Computed values

| Crystal | Space group | Case | Functional | Remark | Result |
|---|---|---|---|---|---|
| InTeS | Cmcm, no. 63 | (010) surface, 13.8 Å film | hybrid DFT (HSE06) | - | density of states within about 0.2 eV of the Fermi energy 0.427 states/eV per atom |
| TiAlSiN | P6_3mc, no. 186 | (11-20) surface, 7.1 Å film | DFT (LDA) | doubtful: it includes the strain energy of another functional's geometry | E_surf 1.16 J m-2 |
| InMo4GeC2 | P-6m2, no. 187 | - | DFT-PBEsol | - | elastic stiffness constant C33 330.7 GPa; elastic stiffness constant C44 108.6 GPa; isotropic Poisson ratio (VRH) 0.301; polycrystalline longitudinal elastic wave velocity vl 6.100 km s⁻¹; shear sound speed (polycrystalline) 3.255 km s⁻¹; elastic-constant Debye temperature TD 452.4 K |
| BiSb3S6 | P2_1/m, no. 11 | point defect Zn_Sb (site 1 of 3), 1 in 12 | DFT-PBEsol | - | substitutional energy 0.00 eV |